Computed values

We ran r²SCAN+rVV10 on the reaction Zn-O-H* + ZnEt2 → Zn-O-ZnEt* + C2H6 (next cycle's ligand exchange; following O-H* + ZnMe2 → O-ZnMe* + CH4 and then O-ZnMe* + H2O → O-Zn(OH)* + CH4; the grafted Zn is bonded to one O and one OH of the surface) on α-cristobalite SiO2(101) with 4.9 single silanols per nm² (1.63 nm² cell) (remark: the reference surface relaxed to a lower form) and found that its highest occupied orbital energy E_HOMO of the reacted slab (vacuum level at zero, any gaseous product desorbed) is -6.71 eV, its energy of the slab's lowest unoccupied state relative to the vacuum level after reaction and removal of any gas-phase product is -1.78 eV and its change in outward dipole moment per cell from the pre-reaction to the post-reaction surface (any gaseous product removed) is -0.15 e Å.